{"compound": "Al2As2InSb", "space_group": "Cm", "system": "at the lattice parameters of GaAl2As2Sb", "method": "HSE06@PBE", "calculated electronic band gap [eV]": 1.7}
{"compound": "Al2GaInO6", "space_group": "R3", "system": "(0001) in-plane biaxial strain of +0.8%", "method": "HSE06@PBE", "calculated electronic band gap [eV]": 4.4}